When Pd₅Ag [C2/m] is calculated with MACE-MPA-0 (machine-learned potential), the bulk modulus B is 131 GPa.
We ran PET-OMat-S (machine-learned potential) on Ti₄Ta₃NbC₈ [C2/m] and found that its bulk modulus B is 272 GPa.
When Ba₂TiSnO₆ [Fm3̄m] is calculated with vdW-DF3-opt1, the bulk modulus B is 164 GPa.
We ran PET-OMat-S (machine-learned potential) on CoPt₃ [P4/mmm] and found that its bulk modulus B is 203 GPa.
When Ti₈Cd₂CuAg [Pmm2] is calculated with GGA-PBEsol, the bulk modulus B is 116 GPa.
When Al₂InGaP₃Sb [Amm2] is calculated with GGA-PBEsol, the bulk modulus B is 71 GPa.
We ran SevenNet-l3i5 (machine-learned potential) on Hf₃TaNi₂ [Fmm2] and found that its bulk modulus B is 161 GPa.
When GaAlS₂Se [Cmc2₁] is calculated with MACE-MPA-0+D3(BJ) (machine-learned potential), the bulk modulus B is 36 GPa.
When MnPd5 [C2/m] is calculated with GGA-PBEsol (remark: not the ground state), the bulk modulus B is 186 GPa.
When MgCd₂S₂Te [Cm] is calculated with r²SCAN, the bulk modulus B is 52 GPa.
We ran r²SCAN on V2CrRh5 [Amm2] (remark: not the ground state) and found that its bulk modulus B is 245 GPa.
We ran r²SCAN on Ni₂PtAg₅ [Cmmm] and found that its bulk modulus B is 134 GPa.
When CdZn2STeSe [Cm] is calculated with PET-MAD-S 1.6 (machine-learned potential), the bulk modulus B is 54 GPa.
We ran MACE-MPA-0 (machine-learned potential) on HfRhPtIn [I4̄m2] and found that its bulk modulus B is 176 GPa.
We ran PET-OMat-S (machine-learned potential) on Hf₅PtZn₄ [P4/mmm] and found that its bulk modulus B is 122 GPa.
We ran GGA-PBEsol on Ba₂Pt₂Ga₂SnPbGe₂ [C2] and found that its bulk modulus B is 72 GPa.